When the (111) surface of Cu in Fm-3m (22.6 Å film) is calculated with DFT (PBEsol), the surface energy is 1.6 J/m². In experiments on Cu (Fm-3m), the mean surface energy is 1.65 J/m² (solid-vapor).
When the (010) surface of IrWO5 in Amm2 (9.8 Å film) is calculated with PET-OMat-S (machine-learned potential), the surface energy is 0.7 J/m².
We ran DFT (PBE) on the FeB-type YNi (010) surface (6.2 Å slab) and found that its surface energy is 1.3 J/m².
We ran DFT-LDA on the (100) surface of NbWSi4 in C2/m (12.0 Å film) (remark: doubtful: it includes the strain energy of another functional's geometry) and found that its surface energy is 2.4 J/m².
When the fluorite strontium fluoride (110) surface in Fm-3m, no. 225 (8.0 Å slab) is calculated with DFT (PBEsol) (remark: doubtful: it includes the strain energy of another functional's geometry), the surface energy is 0.6 J/m². When SrF2 (fluorite, Fm-3m) is measured, the surface energy is 0.356 J/m² (controlled cleavage).
We ran SCAN on the (010) surface plane of AgInS2 (silver indium sulfide) in Pna21, no. 33 (4.1 Å slab) (remark: doubtful: it includes the strain energy of another functional's geometry) and found that its surface energy is 0.4 J/m².
We ran SevenNet-0 (machine-learned potential) on the Zr4CN3 (010) surface in C2/m, no. 12 (8.1 Å slab) and found that its surface energy is 2.3 J/m².
When the rock-salt vanadium carbide (001) surface (10.3 Å slab) is calculated with r2SCAN meta-GGA (remark: doubtful: it includes the strain energy of another functional's geometry), the surface energy is 1.3 J/m². Experiment gives VC (Fm-3m) a mean surface energy of 1.35 J/m².
We ran DFT (PBEsol) on the GdPt3 (111) surface in Pm-3m, no. 221 (7.1 Å slab) and found that its surface energy is 1.8 J/m².
When the CsAg3S2 (100) surface in C2/m, no. 12 (7.3 Å slab) is calculated with DFT-LDA (remark: doubtful: it includes the strain energy of another functional's geometry), the surface energy is 0.7 J/m².
We ran RPBE on the β-silicon nitride (0001) surface in P63/m, no. 176 (4.4 Å slab) (remark: doubtful: it includes the strain energy of another functional's geometry) and found that its surface energy is 2.6 J/m². Measurements on Si3N4 (phase not stated) find a mean surface energy of 1.8 J/m² (powder, clean, not oxidised).
When the ordered Mg0.5Cd0.5Se (11-20) surface in P3m1, no. 156 (6.5 Å slab) is calculated with PET-OMat-S+D3(BJ) (machine-learned potential), the surface energy is 0.5 J/m².
When the orthorhombic nickel germanide (100) surface in Pnma, no. 62 (8.0 Å slab) is calculated with MACE-MPA-0 (machine-learned potential), the surface energy is 1.6 J/m².
When the AlCu (11-20) surface in P-6m2, no. 187 (5.5 Å slab) is calculated with r2SCAN meta-GGA, the surface energy is 1.3 J/m².
We ran MACE-MPA-0 (machine-learned potential) on the CoNi2Si6 (110) surface in Immm, no. 71 (9.3 Å slab) and found that its surface energy is 1.3 J/m².
When the (010) surface of BiSbSTe2 in C2/m (8.4 Å film) is calculated with DFT (PBE), the surface energy is 0.2 J/m².
We ran PET-OMat-S (machine-learned potential) on the (001) surface of IrCoGeSi in P21 (4.7 Å film) and found that its surface energy is 1.1 J/m².
When the Co3Al8 (100) surface in C2/m, no. 12 (12.1 Å slab) is calculated with DFT-LDA, the surface energy is 1.1 J/m².
We ran r2SCAN meta-GGA on the GaAl2As2P (11-20) surface in P3m1, no. 156 (4.0 Å slab) and found that its surface energy is 0.7 J/m².
When the (10-10) surface plane of MoP (molybdenum phosphide) in P63/mmc, no. 194 (14.0 Å slab) is calculated with r2SCAN meta-GGA, the surface energy is 1.5 J/m².
When the ordered Hg0.5Zn0.5Te (11-20) surface in P3m1, no. 156 (4.4 Å slab) is calculated with PBE+D3 (remark: doubtful: it includes the strain energy of another functional's geometry), the surface energy is 0.3 J/m².
When the Ni3In2Bi2 (001) surface in C2/m, no. 12 (10.2 Å slab) is calculated with MACE-MPA-0 (machine-learned potential), the surface energy is 0.5 J/m².
We ran PET-OMAD-S (machine-learned potential) on the (100) surface of Pd2GeSi in Pmn21 (3.5 Å film) and found that its surface energy is 1.3 J/m².
We ran DFT-LDA on the CaF2-type cobalt disilicide (111) surface (12.2 Å slab) and found that its surface energy is 1.8 J/m².
When the CaMg2Sb2 (10-11) surface in P-3m1, no. 164 (7.1 Å slab) is calculated with r2SCAN meta-GGA, the surface energy is 0.8 J/m².
When the (010) surface of Ta2NbCN2 in Amm2 (13.7 Å film) is calculated with DFT-LDA, the surface energy is 3.8 J/m².
We ran PBE+D3 on the BaCa2F6 (010) surface in Immm, no. 71 (8.7 Å slab) (remark: doubtful: it includes the strain energy of another functional's geometry) and found that its surface energy is 1.0 J/m².
We ran MACE-MPA-0 (machine-learned potential) on the Co3Ge2 (11-20) surface in P-6m2, no. 187 (3.9 Å slab) and found that its surface energy is 1.2 J/m².
We ran DFT (PBEsol) on the (010) surface of MnP-type PdGe in Pnma (5.4 Å film) and found that its surface energy is 1.3 J/m².
When the bcc molybdenum (110) surface (11.2 Å slab) is calculated with spline MEAM (force field), the surface energy is 2.6 J/m². In experiments on Mo (bcc, Im-3m), the mean surface energy is 2.2 J/m².
When the ordered Ni2Ge0.5Si0.5 (010) surface in Pmn21, no. 31 (10.0 Å slab) is calculated with BLYP (remark: doubtful: it includes the strain energy of another functional's geometry), the surface energy is 1.1 J/m².
We ran DFT (PBE) on the CoPdNi (110) surface in I4mm, no. 107 (7.3 Å slab) (remark: doubtful: it includes the strain energy of another functional's geometry) and found that its surface energy is 2.1 J/m².